First-principles data

According to HSE06 + transition-state theory with a kT/h prefactor, an O vacancy close to the interface of polar 4H-SiC surfaces with nitrided SiO2 (2.1 Å into the amorphous SiO2 from interface 1, the Si face, (0001), of 4H-SiC against nitrided SiO2, total charge 0, reaction: Si-Si + HF → Si-F + H-Si) (remark: one path at one site in one model; an end point may not be fully relaxed; not checked against measurements) has a log10 of the zero-point-corrected forward rate per second (at 125 °C) of 2.4, a log10 of the zero-point-corrected forward rate per second (at 400 °C) of 6.9, a log10 of the zero-point-corrected reverse rate per second (at 125 °C) of -27.8 and a log10 of the zero-point-corrected reverse rate per second (at 400 °C) of -10.9.